Simulation summary

Crystal	Case	Theory	Remark	Result
low-cristobalite SiO2(101) (single-silanol coverage: 4.9 nm⁻²)	band of the bend of OH bonded to Si (mixed with the Si-O stretch of OH bonded to Si; motion of the slab's own bonds; one mode per cell) at the reacting site before the step O-H* + BCl3 → O-BCl2* + HCl, 1.6 nm² supercell	r2SCAN+rVV10	such values missed their lab check in r2SCAN+rVV10	harmonic wavenumber 983 cm-1
hydroxylated monoclinic HfO2(001), with 7.6 bridging OH per nm²	band of the O-H stretch of OH bonded to two Hf (the lower in wavenumber of 2 such; one mode per cell) at the reacting site after the step O-H* + O-MoO2Cl* → (O)2MoO2* + HCl (earlier: MoO2Cl2 binds at O-H and loses Cl as HCl), 1.1 nm² cell	rev-vdW-DF2	such values missed their lab check in r2SCAN+rVV10; the product may have lower forms	harmonic wavenumber 3684 cm-1
amorphous InGaZnO4 with 6.9 OH per nm²	band of the Al-O stretch of OH bonded to Al and In (mixed with the symmetric Al-C stretch of CH3 bonded to Al; 2 modes per cell) at the reacting site after the step O-H* + AlMe3 → O-AlMe2* + CH4, 1.2 nm² cell	PBEsol	such values missed their lab check in r2SCAN+rVV10; one small patch, and a learned potential made the glass; the product may have lower forms	harmonic wavenumber (intensity-weighted mean) 508 cm-1
(001) face of silicon (2×1 structure, rest of the surface covered with H)	band of the Si-O stretch of OH bonded to Si (mixed with the bend of OH bonded to Si; motion of the slab's own bonds; the higher in wavenumber of 2 such; one mode per cell) at the reacting site after the step H2O(g) → OH* + H* (at the two atoms of one dimer (bare Si and bare Ge)), 2.4 nm² supercell	r2SCAN+rVV10	the product may have lower forms	harmonic wavenumber 884 cm-1; harmonic wavenumber with D in place of H 838 cm-1